DFT results

We ran HSE06 + Boltzmann transport with a constant mean free path on MgRh6P4 (P-6m2) (r2SCAN structure) (remark: not checked against measurements) and found that its orbital MR (B ⊥ I, Bλ = 100 T nm, three-axis average) is 3.2 %, its orbital MR (B ⊥ I, Bλ = 1000 T nm, three-axis average) is 78 %, its three-axis-averaged longitudinal orbital magnetoresistance at Bλ = 100 T·nm is 1.9 % and its three-axis-averaged longitudinal orbital magnetoresistance at Bλ = 1000 T·nm is 25 %. When Cu2As (No. 129) (cell and coordinates from the r²SCAN meta-GGA) is calculated with r2SCAN + SOC + Boltzmann transport with a constant mean free path (remark: not checked against measurements), the orbital MR (B ⊥ I, Bλ = 100 T nm, three-axis average) is 1.1 %, the orbital MR (B ⊥ I, Bλ = 1000 T nm, three-axis average) is 33 %, the three-axis-averaged longitudinal orbital magnetoresistance at Bλ = 100 T·nm is 0.45 % and the three-axis-averaged longitudinal orbital magnetoresistance at Bλ = 1000 T·nm is 12 %. We ran r2SCAN + Boltzmann transport with a constant mean free path on Rh6LaGe4 (No. 187) (cell and coordinates from the r²SCAN meta-GGA) (remark: not checked against measurements) and found that its orbital MR (B ⊥ I, Bλ = 100 T nm, three-axis average) is 1.3 %, its orbital MR (B ⊥ I, Bλ = 1000 T nm, three-axis average) is 35 %, its three-axis-averaged longitudinal orbital magnetoresistance at Bλ = 100 T·nm is 0.36 % and its three-axis-averaged longitudinal orbital magnetoresistance at Bλ = 1000 T·nm is 9.0 %. We ran PBEsol + Boltzmann transport with a constant mean free path on InAuCa (No. 62) (at the r2SCAN equilibrium geometry, lattice constants ordered b < a < c) (remark: not checked against measurements) and found that its orbital MR (B ⊥ I, Bλ = 100 T nm, three-axis average) is 2.7 %, its orbital MR (B ⊥ I, Bλ = 1000 T nm, three-axis average) is 56 %, its three-axis-averaged longitudinal orbital magnetoresistance at Bλ = 100 T·nm is 1.2 % and its three-axis-averaged longitudinal orbital magnetoresistance at Bλ = 1000 T·nm is 20 %.